Calculated properties

InGaZnO4 (amorphous, quench rate = 270 K/ps), O atom (bonded to 2 In and 1 Ga; 3.84 Å from the defect) at an O vacancy holding one H (charge +1; as H on metal; the missing O was bonded to 2 In and 2 Zn; nearest metals In at 1.9 Å, In at 2.4 Å, Zn at 2.8 Å, Zn at 2.8 Å and Zn at 3.0 Å) by r²SCAN (remark: not checked against measurements; a learned potential made the glass; without the cell's charged background, about 0.2 eV higher per unit of positive charge; with the core hole its sign may differ) → initial-state O 1s binding-energy shift (relative to its element's mean in the defect-free film) 0.22 eV, initial-state O 1s binding-energy shift (relative to the same atom without the defect) 0.01 eV